DFT results

We ran DD-r2SCAN on Co on Zn's site in zinc-blende ZnS (F-43m) (net spin 3 μB at charge 0 and 2 μB at charge -1) (remark: such barriers missed their lab check, and real ones can be far lower) and found that its classical barrier to electron trapping by the defect in charge state 0, from configuration-coordinate curves is 0.16 eV and its Marcus barrier for electron capture in charge state 0 is 0.13 eV. When As on Zr's site in monoclinic ZrO2 (P21/c) (net spin 1 μB at charge 0 and 0 μB at charge -1) is calculated with HISS (remark: one charge is never the lowest (negative U); the host also self-traps holes; such barriers missed their lab check, and real ones can be far lower), the classical barrier to hole trapping by the defect in charge state -1, from configuration-coordinate curves is 0.57 eV and the non-radiative hole-capture barrier by Marcus theory, starting from charge state -1 is 0.17 eV. We ran r²SCAN on a defect pair of a lutetium atom occupying a hafnium lattice site and a vacancy on the oxygen sublattice in monoclinic hafnium oxide (P2<sub>1</sub>/c) (O site in a shell of 3 Hf, mean radius 2.08 Å, charge states 0 and -1 with net moments of 1 μB and 0 μB respectively) (remark: such barriers missed their lab check, and real ones can be far lower) and found that its classical barrier to electron trapping by the defect in charge state 0, from configuration-coordinate curves is 0.00 eV and its Marcus barrier for electron capture in charge state 0 is 0.00 eV. When a zinc atom occupying a silicon lattice site in 3C-silicon carbide (F-43m) (total spin moment of 2 μB in the 0 charge state and 1 μB in the -1 charge state) is calculated with HISS (remark: from an extrapolated curve; such barriers missed their lab check, and real ones can be far lower), the classical barrier to electron trapping by the defect in charge state 0, from configuration-coordinate curves is 0.92 eV and the classical barrier to hole trapping by the defect in charge state -1, from configuration-coordinate curves is 0.33 eV.